DFT results

compound & case & theory & remark & result \\
\hline
an O vacancy with added S near the interface of amorphous HfO2 on amorphous InGaZn4O7 & 0.6 Å into the amorphous InGaZn4O7 from interface 1 & HISS & one site in one model; one charge is only metastable; the glass itself may hold the carrier; includes a wider rearrangement of the stack; the same calculation in HSE06 missed its lab check & (+4/+3) charge transition level above the a-InGaZn$_4$O$_7$ VBM 3.67 eV; (+2/+1) charge transition level above the a-InGaZn$_4$O$_7$ VBM 3.63 eV \\
defect complex of an oxygen vacancy and an added nitrogen atom near the a-Al$_2$O$_3$/a-InGaZn$_4$O$_7$ heterointerface & distance from interface 1 into the amorphous Al$_2$O$_3$: 1.9 Å & TASK & one site in one model; a metastable level in HSE06; includes a wider rearrangement of the stack; its depth differs with its charge; the same calculation in HSE06 missed its lab check & (+3/+2) charge transition level above the a-InGaZn$_4$O$_7$ VBM 1.02 eV; (+2/+1) charge transition level above the a-InGaZn$_4$O$_7$ VBM 0.62 eV \\